Crystal	Symmetry	System	Method	Remark	Result
triclinic CoSbF6	P-1	-	r2SCAN+U+rVV10	-	calculated band-gap energy 3.8 eV
WCo	P4/mmm	-	r²SCAN	-	highest magnetic moment on any atom 1.42 Bohr magnetons; magnetization 0.00 T; absolute spin polarisation at the Fermi level 0.00 %
Cd2AlAsS2	Pmn21	-	HSE06	-	calculated smallest direct gap 1.92 eV
delafossite CuTaN2	-	-	r²SCAN	-	formation energy -0.7 eV/atom
rhombohedral mercury rhenium chloride (HgReCl6)	R3	-	r2SCAN+rVV10	-	formation energy -0.9 eV/atom
tetragonal WBO4	I4_1/amd	-	r2SCAN+U	-	average volume per atom 9 Å³ per atom
tetragonal copper magnesium oxide (Cu2Mg2O3)	I4_1/amd	-	r²SCAN	-	magnetic moment 0.0 μB per atom
SrCa2BiN3	P21/m	-	r²SCAN	-	highest magnetic moment on any atom 0.23 Bohr magnetons; magnetization 0.00 T; absolute spin polarisation at the Fermi level 0.00 %
orthorhombic magnesium palladium hydride (Mg2Pd2H)	Cmce	(010) facet	GGA-PBEsol	-	WF 4.1 eV
monoclinic copper platinum oxide (Cu4PtO5)	C2/m	-	r2SCAN+U+rVV10	-	formation energy -0.7 eV/atom
orthorhombic CaIrO3F	Pca2_1	-	r²SCAN	-	formation energy -2.1 eV/atom
triclinic indium gallium selenide (InGa3Se6)	P1	-	r2SCAN+rVV10	-	mass per unit volume 5.14 g cm⁻³; E_hull (compound itself excluded from the hull) 10 meV atom⁻¹; cohesive energy (E_coh) 3.48 eV/atom
tetragonal Sr2Fe3As2O2	I4/mmm	-	r²SCAN	-	average volume per atom 17 Å³ per atom
hexagonal manganese vanadium telluride (Mn3VTe4)	P6_3/mmc	-	r2SCAN+rVV10	-	formation energy -0.6 eV/atom
ZnMnGeO4	Pnma	-	r2SCAN+U	-	formation energy -1.9 eV/atom
Cs2Mg3H8	C2/m	-	r²SCAN	-	mass per unit volume 2.64 g cm⁻³; E_hull (compound itself excluded from the hull) 34 meV atom⁻¹; cohesive energy (E_coh) 2.22 eV/atom
BaMnSc2S5	P63/mmc	-	r²SCAN	-	calculated band-gap energy 0.0 eV
tetragonal Mo-Pd-Cu compound Mo2PdCu	P4/nmm	-	r²SCAN	-	average volume per atom 15 Å³ per atom
orthorhombic strontium cobalt manganese nitride (SrCoMnN2)	Cmcm	-	r²SCAN	-	highest magnetic moment on any atom 3.14 Bohr magnetons; magnetization 0.41 T; absolute spin polarisation at the Fermi level 30 %; ferromagnetic stabilization energy relative to the lowest competing magnetic order -16 meV per magnetic atom
tetragonal vanadium oxide (V7O8)	I-42m	element: Li	derived from the filling of voids (a learned potential's choice of filling)	-	Li insertion capacity 55 mAh/g
tetragonal chromium manganese germanide (Cr2MnGe)	I4/mmm	-	r²SCAN	-	mass per unit volume 6.98 g cm⁻³; E_hull (compound itself excluded from the hull) 30 meV atom⁻¹; cohesive energy (E_coh) 3.57 eV/atom; DOS at the Fermi level 0.46 per eV per atom
tetragonal manganese titanium silicide (Mn2TiSi)	P4/mmm	(112) facet	r²SCAN	-	WF 4.0 eV
InTiO	P321	-	r²SCAN	-	magnetic moment 0.0 μB per atom
orthorhombic yttrium tungsten boride (YW4B)	Pmmn	-	r²SCAN	the magnetic order is undecided	magnetic moment 0.0 μB per atom
cubic Mn-Zn compound MnZn2	Fd-3m	(210) facet	r²SCAN	-	WF 4.2 eV
orthorhombic hafnium titanium arsenide (HfTi4As3)	Pnma	-	r²SCAN	-	modulus of elasticity in shear 62 GPa; Young's modulus (Y) 163 GPa
trigonal Ti-Mo-Sn compound TiMo3Sn2	P3m1	-	r²SCAN	-	mass per unit volume 7.98 g cm⁻³; E_hull (compound itself excluded from the hull) 76 meV atom⁻¹; cohesive energy (E_coh) 4.73 eV/atom; DOS at the Fermi level 0.53 per eV per atom
rhombohedral niobium chromium carbide (Nb2Cr2C3)	R-3m	double counting: fixed, bands: pbesol, kelvin: 600	PBEsol+DMFT at 600 K with a fixed double counting, paramagnetic	-	DMFT bandgap Eg in the PM phase 0.0 eV; DMFT mass enhancement 1.64; DMFT Sommerfeld coefficient Cel/T per formula unit 15.5 mJ/(mol K²); largest long-lived local moment of the paramagnet along a single axis from dynamical mean-field theory 0.66 Bohr magnetons; maximum DMFT instantaneous local moment √⟨m_z²⟩ 2.13 Bohr magnetons
monoclinic yttrium tin vanadium sulfide (YSnVS5)	P2_1/m	-	r2SCAN+rVV10	-	formation energy -1.2 eV/atom
orthorhombic barium copper oxide (BaCu2O3)	Pnma	-	r2SCAN+U	-	average volume per atom 14 Å³ per atom
monoclinic SnIrTeSe6	P2/m	-	r2SCAN+rVV10	-	mass per unit volume 6.82 g cm⁻³; E_hull (compound itself excluded from the hull) 14 meV atom⁻¹; cohesive energy (E_coh) 3.59 eV/atom; DOS at the Fermi level 0.20 per eV per atom
Mg3BeO4	Pca21	-	r²SCAN	-	formation energy -2.9 eV/atom